## LaI₂ (F4̄3m)
r2SCAN+rVV10 results
remark: the magnetic order is undecided
net magnetic moment: 0.1 μB per atom